hexagonal La2O3 [P-3m1], Zn on La's site, charge +1, spin 1, about Cs symmetry, nucleus: Zn with 4 O at 2.00 to 2.09 Å, part of the defect, 3.34 Å from the atom with the most spin / r2SCAN on HSE06 geometries (remark: a lower, rearranged state exists; the isotropic part lacks core polarization) / isotropic ⁶⁷Zn hyperfine coupling a -2.10 MHz / axial ⁶⁷Zn hyperfine coupling b (A∥ = a + 2b) 0.07 MHz
H2O(ads) → OH(ads) + H(ads) on MeCp-covered Rh(111) (1.9 MeCp/nm²), 1.57 nm² surface supercell / RPBE//rev-vdW-DF2 (remark: not checked against measurements) / reaction energy (each species adsorbed separately) 0.35 eV
interfacial Ni in the Mo(110)/N-TaN(0001) coincidence interface (N-terminated TaN, WC structure type), A = 1.05 nm² per solute, coincidence lattice of 15:14 surface meshes, azimuthal rotation 0.4°, TaN strained by 1.4% and -0.7% / RPBE (remark: the same calculation in r2SCAN missed its lab check; an idealized interface, with no sites tried inside the TaN; the fracture surfaces are metastable) / Rice-Wang change in the work of separation per solute atom (negative if embrittling) (solute on the TaN fracture surface) -0.07 eV
the aqueous cleavage of the Si-N bond of Si(OSiH3)3-NHSiH3 (a cluster model of silicon oxynitride) by H2F3⁻, 3 further explicit waters, etchant at 1 mol/L, associative path / r2SCAN-D4/SMD//B3LYP-D4 (remark: this method missed its lab check; the change with temperature is unreliable; ωB97M-V's Si-N barriers are far below those from measured etch rates) / log10 of the Eyring rate per bond in s⁻¹ (80 °C, 1 mol/L of etchant) 4.6
slab model of the antipolar orthorhombic Pbca ZrO2 (100) surface (free-standing, 6 cation layers), Miller indices referred to a 10.1 × 5.3 × 5.1 Å cell, under +1.5% biaxial strain, clean surfaces / HSE06 on r2SCAN+rVV10 geometries (remark: not checked against measurements; it may have no barrier to the lower form; only metastable) / surface energy (mean of both faces, relative to the equally strained crystal) 1.65 J/m² / energy relative to the bulk monoclinic (P21/c) phase without strain 554.2 meV per cation / magnitude of the difference between its faces' vacuum levels 0.00 eV
unsupported (101) nanosheet comprising 6 cationic layers of t-ZrO2 (P42/nmc), Miller indices referred to a 3.6 × 3.6 × 5.2 Å cell, clean surfaces, 2 Ga substituting for Zr and 1 O vacancy per 45 Å² cell, dopants in the central layers / r2SCAN+rVV10 (remark: not checked against measurements; the doped film is only metastable) / mean effective coordination number of Ga 3.95 / mean bond length of Ga 1.874 Å / mean Bader charge of Ga 1.92 e / shortest distance from Ga to Ga 5.36 Å / shortest distance from Ga to O vacancy 2.57 Å / mean change in the bond vectors far from the dopants 0.14 Å
TaSi2 [P6222], Ca on Si's site / r²SCAN (remark: not checked against measurements) / solution energy (against bulk Ca and bulk Si) 3.58 eV
a-InZnO (In:Zn = 5:1), In atom (with a share of the trapped electrons; neighbours O at 2.19, 2.24, 2.40 and 2.50 Å; nearest metal Zn at 2.62 Å; 1.8 Å from the defect) at an O vacancy with one H 2.8 Å away (charge -1; as H on metal; the missing O was bonded to 2 In and 1 Zn; the metals nearest to the vacant site are In at 1.8 Å, Zn at 1.9 Å, In at 2.5 Å, Zn at 2.7 Å and In at 3.6 Å) / r²SCAN (remark: such values missed their lab check, which had only other elements; a learned potential made the glass; it may ionize in a larger cell; metals trap two of the electrons, and in HSE06 such forms are almost never as stable as charge +1; the sign means little, as η is near 1) / quadrupole coupling C_Q of ¹¹⁵In 219 MHz / field-gradient asymmetry η 0.86
monoclinic HfO2 [P21/c, no. 14], oxygen vacancy defect next to substitutional calcium on the hafnium site, charge +1, spin 1/2, on the O site with 3 Hf at a mean 2.08 Å, about C1 symmetry, nucleus: Ca with 6 O at 2.20 to 2.32 Å, part of the defect, 2.26 Å from the atom with the most spin / HSE (remark: this charge is never the stable one; the isotropic part lacks core polarization) / isotropic ⁴³Ca hyperfine coupling a 2.30 MHz / axial ⁴³Ca hyperfine coupling b (A∥ = a + 2b) -0.66 MHz
initially bare Ge(100), with buckled dimers (p(2×2)), after adsorbing 12.5 I per nm², 1.28 nm² cell / HSE06//r2SCAN+rVV10 (remark: a lower structure may exist; a rebuilt layer, which a real surface needn't reach; r2SCAN+rVV10 missed its lab check on level shifts) / shift of the vacuum level from the unmodified surface (against the potential deep in the slab) 1.13 eV
amorphous In-Ga-Zn oxide (In:Ga:Zn = 1:2:1), O atom (bonded to 1 In and 2 Ga; 3.99 Å from the defect) at interstitial H (charge -1; as a hydroxyl; nearest metals Zn at 2.5 Å, Ga at 2.5 Å, Ga at 2.6 Å, Zn at 2.9 Å and Ga at 3.1 Å) / r²SCAN (remark: such values missed their lab check; a learned potential made the glass; it may ionize in a larger cell; metals trap two of the electrons, and in HSE06 such forms are almost never as stable as charge +1; includes a lasting rearrangement of the glass) / quadrupole coupling C_Q of ¹⁷O -4.71 MHz / field-gradient asymmetry η 0.65
Mo2N [I41/amd], Hf on Mo's site / PBEsol on r2SCAN geometries (remark: not checked against measurements; the host's order may not be its lowest; the perfect host can distort, which makes this less sure; may not be converged with the cell's size) / solution energy (against bulk Hf and bulk Mo) -1.91 eV
amorphous In-Ga-Zn-O (In:Ga:Zn = 1:3:6), Zn atom (bonded to 4 O; 2.37 Å from the defect) at interstitial H (charge -1; as a hydroxyl; nearest metals Zn at 2.4 Å, Zn at 2.4 Å, Ga at 2.6 Å, In at 2.7 Å and Ga at 3.0 Å) / r²SCAN (remark: not checked against measurements; a learned potential made the glass; metals trap two of the electrons, and in HSE06 such forms are almost never as stable as charge +1; includes a lasting rearrangement of the glass; without the cell's charged background, about 0.2 eV higher per unit of positive charge; with the core hole its sign may differ) / initial-state Zn 1s binding-energy shift (relative to its element's mean in the defect-free film) 0.31 eV / initial-state Zn 1s binding-energy shift (relative to the same atom without the defect) 0.00 eV
gaseous AlMe2(OSiMe3), name: dimethyl(trimethylsiloxo)aluminium / CCSD(T)//ωB97X-D3(BJ) (remark: not checked against measurements) / vertical ionization energy 9.77 eV / adiabatic ionization energy 9.02 eV
TiC [Fm-3m], dissolved Na, rich limits set by the pure elements or spontaneous vacancies, ignoring other compounds / PBEsol on r2SCAN geometries (remark: the same calculation in r2SCAN missed its lab check; this route is in doubt) / equilibrium activation energy of diffusion by Ti vacancies, from its most stable site (Ti-rich) 7.09 eV / equilibrium activation energy of diffusion by Ti vacancies, from its most stable site (C-rich) 6.42 eV
Ti substituting for Sc at the coincidence interface of Al3Sc(111) with Ta-terminated WC-type TaN(0001), substituting for Sc 3.6 Å from the interface plane, one solute atom per 0.87 nm², matched at 1:4 surface cells, rotated by 0°, TaN strained by -1.6% and -1.6% / r²SCAN (remark: not checked against measurements; an idealized interface, with no sites tried inside the TaN) / segregation energy from a substitutional site in bulk Al3Sc (negative if bound) 0.09 eV